First-principles data

With r²SCAN, we obtain for orthorhombic Zr₂HfN (Cmc2₁, orthorhombic) (-4.5% (010) biaxial strain, out-of-plane dimension fixed) an average nearest-neighbor distance of 2.194 Å, a minimum first-shell distance around N of 2.146 Å and a longest N–X distance (X = first-shell neighbor) of 2.301 Å.
Calculations on tetragonal CO₂ (P4₂/mnm, tetragonal) (at p = 3 GPa) with optB88-vdW (remark: doubtful) yield a reciprocal of the direction-averaged inverse hole effective mass of 2.229 mₑ.
Calculations on tetragonal SbOBr (P4/nmm, tetragonal) (biaxially strained by +3% in the (001) plane) with vdW-DF-cx (remark: doubtful: it relaxed to a cell whose proportions differ from the given one's by over 8%) yield an atomic volume of 20.1 A^3/atom.
Calculations on orthorhombic ordered PtSi₀.₂₅Ge₀.₇₅ (Pmm2, orthorhombic) with PBEsol yield an electronic DOS in a window of about ±0.2 eV centered on the Fermi energy of 0.838 states/eV per atom.
Calculations on monoclinic LiGe₂P₃ (Cc, monoclinic) with PET-MAD-S 1.6 (machine-learned potential) yield a bulk modulus of 56 GPa.
With r²SCAN, we obtain for monoclinic Ni₄MnCo (Pm, monoclinic) a net magnetization of 1.37 μB/atom.
With MACE-MPA-0 (machine-learned potential), we obtain for trigonal Ta₂NiCo₆Si₂ (P3m1, trigonal) an E_form of -0.27 eV/atom.
Calculations on trigonal Cu₅NiIr₄ (P3m1, trigonal) with PBEsol yield a net magnetization of 0.08 μB/atom.
Calculations on monoclinic BiLuSr₂O₆ (C2/m, monoclinic) (biaxially strained by +0.8% in the (010) plane) with PBEsol yield an energy relative to the unstrained structure of 1.355 meV atom⁻¹ and a half-trace of the in-plane stress tensor (compression negative) of 2.096 GPa.
Calculations on trigonal ordered YIn₀.₅Ga₀.₅CO (P3m1, trigonal) with HLE17 yield an electron effective mass of 0.75 mₑ.
Calculations on orthorhombic V₄TaZr (I2₁2₁2₁, orthorhombic) with HSE06 yield an electronic DOS in a window of about ±0.4 eV centered on the Fermi energy of 1.159 states/eV per atom.
With PBEsol, we obtain for WCo5 (Cmmm) an electronic DOS in a window of about ±0.2 eV centered on the Fermi energy of 1.270 states/eV per atom, a degree of spin polarisation around EF of -25.30 %, a G_Hill of 135.9 GPa, a Young's modulus (Voigt–Reuss–Hill average) of 347.7 GPa, a highest spin magnetic moment among all atomic sites of 1.027 Bohr magnetons and a Poisson's ratio (Hill) of 0.280.